Within r2SCAN, the Na5Cl4Br(010) surface (space group C2/m) (8.0 Å thick layer) is found to have a surface energy of 0.37 J/m2.
Within AM05, the LiAuS2(100) surface (space group C2/m) (16.8 Å thick layer) is found to have a surface energy of 0.24 J/m2.